B4 ZnO, Re at the Zn position, charge +3, spin 1, about C3v symmetry, nucleus: Zn with 4 O at 1.95 to 2.09 Å, 3.46 Å from the atom with the most spin, mean of 3 alike by DD-PBE0 on HSE06 geometries (remark: the isotropic part lacks core polarization) -> isotropic hyperfine coupling constant of ⁶⁷Zn 4.47 MHz, ⁶⁷Zn anisotropic hyperfine constant b (A∥ = a + 2b) 0.40 MHz